Computed values

dissociation of adsorbed HCOOH to adsorbed HCO and OH on the Mo(110) surface with CO preadsorbed at a coverage of 7.1 nm⁻², slab area 1.12 × 10⁻¹⁴ cm² per cell by harmonic transition-state theory on rev-vdW-DF2 (remark: this method missed its lab check on clean surfaces' barriers; any barrier to entering the layer is left out) -> log10 of the reaction probability per collision from the gas (300 °C, if the layer doesn't block it) 0.0
dissociation of adsorbed HCOOH into HCOO* and H* on Ir(111) bearing 1.9 hexafluoroacetylacetonate per nm², 1.61 nm² cell, hfac: hexafluoroacetylacetonate by harmonic transition-state theory on rev-vdW-DF2 (remark: this method missed its lab check on clean surfaces' barriers; any barrier to entering the layer is left out) -> log10 of the reaction probability per collision from the gas (300 °C, if the layer doesn't block it) -0.8